Calculated properties

rev-vdW-DF2 gives subsurface interstitial S under the Rh(110) surface (1.6 S atoms/nm², most stable site up to 2.15 Å deep) (remark: this method missed its lab check on pure metals; a host atom moved far off its site) a S absorption energy relative to H2S(g) − H2(g) (negative if exothermic) of 0.84 eV and an energy relative to the S adatom of 3.32 eV.
rev-vdW-DF2 predicts that CH3OH* dissociation into CH3* and OH* on Mo(110) with 1.8 preadsorbed CH2CHCHCH2 per nm² (1.12 nm² cell) (remark: this method missed its lab check on clean surfaces' barriers; the layer has a lower arrangement that the search missed) has a barrier height from the adsorbed reactant to the transition state of 0.99 eV, a reverse Ea relative to isolated adsorbed products of 2.92 eV and a transition-state energy relative to that on the clean surface, both referenced to the gas phase of 0.09 eV.
r²SCAN+rVV10 gives wurtzite ZnO with Ca on 25% of the cation sites ((0001) film at +2% biaxial strain, one quasi-random Zn36Ca12O48 cell, uniform polarization reversal through the layered hexagonal structure) (remark: this method missed its lab check; real films switch at far lower fields) an intrinsic coercive field from the maximum slope of the switching path, forward of 13.8 MV/cm and an Ec,int from the path's maximum slope, backward direction of 13.3 MV/cm.
r²SCAN on r²SCAN+rVV10 geometries predicts that a C atom (in C5H16NSi, which has no bond to the surface; bonded to 3 H and Si; C-Si 1.85 Å; one of 2 alike) of reacted SiMe3(NMe2) (turned into C5H16NSi (with H from the slab, with no bond to the surface)) on GaAs(100)-(2×2), ending in As dimers with one H each (coverage 0.78 per nm²) (remark: other products may be lower) has a Bader atomic charge q(C) in the electronic ground state of -0.83 e, a final-state Bader charge of C, including the core-hole charge of -1.45 e, an extra electrons in the adsorbate's Bader volumes with the core hole relative to the ground state (overestimate of charge transfer) of 0.13 and a peak-to-peak variation of the initial-state carbon 1s shift among like atoms of 0.16 eV.
LC-ωPBE-D3(BJ)/SMD//B3LYP-D4 with no outer waters gives the aqueous conversion of [Fe(C5H8NO4)(OH)(H2O)3]⁺ (octahedral, sextet, ligand bound by 1 amine N and 1 carboxyl O, protonated at carboxyl O) to [Fe(C5H8NO4)(OH)(H2O)4]⁺ (octahedral, sextet, ligand bound by 1 carboxyl O, protonated at amine N) (balanced by liquid water; ligand, in any protonation state: L-glutamate) (remark: not checked against measurements) a ΔG⦵ at 25 °C of 17.4 kJ/mol.
HSE06 on r²SCAN geometries gives an O atom (bonded to 4 In; 3.75 Å from the defect) at interstitial H (charge -1; as a hydroxyl; nearest metals Ga at 2.5 Å, In at 2.7 Å, In at 2.9 Å, In at 2.9 Å and In at 2.9 Å) in amorphous In-Ga-Zn-O (In:Ga:Zn = 10:1:1) (remark: such values missed their lab check; a learned potential made the glass; metals trap two of the electrons, and in HSE06 such forms are almost never as stable as charge +1) a nuclear quadrupole coupling constant C_Q of ¹⁷O of 2.13 MHz.
r²SCAN predicts that an osmium-for-hafnium substitution in HfB2 (P6/mmm) has a q_Bader(Os) of 0.08 e, a local magnetic moment on Os of 0 μ_B, a relaxation volume of -4.1 Å³, a minimum Os-B distance of 2.50 angstrom and a minimum Os-Hf distance of 3.13 angstrom.
r²SCAN predicts that the silicon self-interstitial in 3C-SiC (F-43m) (net spin 0 μB at charge +4 and 1 μB at charge +3) (remark: depends on the cell's size; such values missed their lab check) has a Franck–Condon relaxation energy in charge state +4 after a vertical transition from charge state +3 of 0.14 eV, a Huang–Rhys factor for lattice relaxation after the charge-state change +3 → +4, evaluated in charge state +4 of 1.5, an accepting-mode phonon energy ħΩ for charge state +4, along the +4/+3 configuration coordinate of 69 meV, a Franck–Condon relaxation energy in charge state +3 after a vertical transition from charge state +4 of 0.13 eV, a Huang–Rhys factor for lattice relaxation after the charge-state change +4 → +3, evaluated in charge state +3 of 1.4 and an accepting-mode phonon energy ħΩ for charge state +3, along the +4/+3 configuration coordinate of 61 meV.
LDA gives wz-ZnS with a cation-site Ca concentration of 25% (stress-free, one quasi-random Zn36Ca12S48 cell) (remark: not checked against measurements) an open-circuit longitudinal sound velocity along the c axis of 4.90 km/s.
HISS gives the Si vacancy near the interface of a SiO2 layer on 4H-SiC(11-20) (6.8 Å into the 4H-SiC from interface 1, at a site bonded to 4 C) (remark: one site in one model; one charge is only metastable; the same calculation in HSE06 missed its lab check) a thermodynamic transition level ε(-3/-4) relative to the 4H-SiC valence band maximum of 3.83 eV.
r²SCAN predicts that a Zn atom (neighbours O at 1.96, 2.03, 2.03 and 2.09 Å; nearest metal Zn at 2.71 Å; 3.99 Å from the defect) at an O vacancy (charge +2; the missing O was bonded to 1 In and 2 Ga; nearest metals In at 2.0 Å, Ga at 2.3 Å, Ga at 2.5 Å, Ga at 3.5 Å and Ga at 3.7 Å) in amorphous In-Ga-Zn oxide (In:Ga:Zn = 2:3:1) (remark: not checked against measurements; a learned potential made the glass; includes a lasting rearrangement of the glass; without the cell's charged background, about 0.2 eV higher per unit of positive charge; with the core hole its sign may differ) has a Zn 1s binding energy shift in the initial-state approximation, relative to the Zn mean in the pristine film of 0.85 eV and a change in the atom's initial-state Zn 1s binding energy on introducing the defect of 0.43 eV.
r²SCAN predicts that a silicon-for-arsenic substitution paired with the boron vacancy in cubic BAs (F-43m) (in its lowest form at each charge) (remark: not checked against measurements) has a P_min (q = 0), lowest principal value of the elastic dipole tensor Pij (P > 0 for expansion) of -5.3 eV, an intermediate eigenvalue of the elastic dipole tensor in charge state 0 (positive for lattice expansion) of 0.1 eV and a largest principal value of the elastic dipole tensor in charge state 0 (positive for lattice expansion) of 0.1 eV.
r²SCAN with half a core hole predicts that an O atom (neighbours In at 2.07 Å (which has 5 O), In at 2.12 Å (6 O), In at 2.15 Å (6 O); 2.21 Å from the defect) at an O vacancy (charge +2; the missing O was bonded to 3 In; nearest metals In at 2.0 Å, In at 2.1 Å, In at 2.2 Å, In at 3.4 Å and In at 3.6 Å) in amorphous-phase In2O3 (1 eV broadening, energy scale calibrated to ZnO's measured peak) (remark: not checked against measurements; a learned potential made the glass) has a cross section at the 1st of 2 maxima in the O K-edge NEXAFS spectrum of 1.30 Mb and an O K-edge XAS peak cross-section (peak 2 of 2) of 1.00 Mb.
r²SCAN+rVV10 predicts that the reaction O-GaMe2* + MeNH2 → O-GaMe(NHMe)* + CH4 (co-reactant's ligand exchange; following O-H* + GaMe3 → O-GaMe2* + CH4; the grafted Ga is bonded to one O and one OH of the surface) on SiO2(101) (α-cristobalite, 4.9 single silanols/nm²) (1.63 nm² cell) (remark: not checked against measurements; includes a rearrangement of the surface) has an energy of adsorption of the unreacted species (exothermic taken as negative) of -1.20 eV.
HSE gives a silicon-for-aluminum substitution paired with a zinc-for-aluminum substitution in wurtzite AlN (P6_3mc) (charge +1, spin 1/2, about C1 symmetry, nucleus: N with 3 Al at 1.84 to 1.89 Å and 1 Zn at 1.95 Å, 3.28 Å from the atom with the most spin) a ¹⁴N Fermi contact hyperfine constant of 2.20 MHz, an axial part b of the ¹⁴N hyperfine interaction (A∥ = a_iso + 2b) of 3.19 MHz, a CQ(¹⁴N) of 0.95 MHz, an EFG asymmetry (Vxx − Vyy)/Vzz of 0.42, a Voronoi atomic spin population ρ of 0.059 electrons and a site-projected net spin of s character (PAW sphere) of 0.002 electrons.
r²SCAN+rVV10 predicts that the reaction GaCl3(g) → GaCl2* + Cl* (dissociative adsorption; GaCl2 goes to the Sb atom and Cl to the Ga atom) at two bonded surface atoms (bare Ga and bare Sb) on clean GaSb(110) (1.58 nm² cell) has a transition-state interatomic distance of the Ga–Sb bond made in the reaction of 2.56 angstrom, a transition-state interatomic distance of the Cl–Ga bond made in the reaction of 2.28 angstrom, a transition-state interatomic distance of the Ga–Cl bond broken in the reaction of 3.03 angstrom and a lower bound on the imaginary mode frequency at the first-order saddle point of 67 cm-1.